Task: estimate the HSE06+D3(BJ) result for V_S with NH added near the interface between amorphous HfO2 and monolayer MoS2 (1.5 Å into the monolayer MoS2 from interface 1) (remark: one site in one model; the passivant doesn't stay bonded at the defect).
Answer: net spin moment of the cell at charge 0 0.00 Bohr magnetons